Formula & Space group & Functional & Remark & Longitudinal wave speed c$_L$ in a polycrystal [km s⁻¹] & Aggregate shear-wave velocity V$_S$ [km s⁻¹] & Debye temperature from elastic constants [K] \\
\hline
GePbSi3C4Sn & P1 & GGA-PBEsol & - & 6.672 & 4.003 & 541.3 \\
CsVSSe$_2$ & P$\bar{1}$ & GGA-PBEsol & - & 2.599 & 1.436 & 156.8 \\
VWTiRu & F$\bar{4}$3m & PET-OMAD-S (machine-learned potential) & - & 5.492 & 2.748 & 378.8 \\
Ru$_4$AlGe$_3$ & Im$\bar{3}$m & LDA & - & 6.077 & 3.080 & 436.5 \\
YCu3AgZn2 & Fmm2 & GGA-PBEsol & - & 4.470 & 2.150 & 291.6 \\
Sc$_6$Si$_2$Te$_3$Se & C2 & GGA-PBEsol & doubtful: it relaxed to a cell whose proportions differ from the given one's by over 8% & 5.265 & 3.054 & 359.4 \\
MgZn$_3$Se$_3$Te & Cm & GGA-PBEsol & - & 4.121 & 2.099 & 240.5 \\
ZrSc$_3$In$_2$Al$_2$ & I4mm & HSE06 & - & 5.526 & 3.279 & 393.5 \\
TaW$_2$CN$_2$ & Amm2 & GGA-PBEsol & - & 6.670 & 3.868 & 586.5 \\
ScRhSe & F$\bar{4}$3m & GGA-PBEsol & - & 5.104 & 2.413 & 308.2 \\
Zr$_3$HfTi$_2$Ge$_2$Si & Amm2 & GGA-PBEsol & - & 5.846 & 3.370 & 424.6 \\
ScNbCo$_4$ & F$\bar{4}$3m & PET-OMat-S (machine-learned potential) & - & 5.837 & 3.151 & 445.5 \\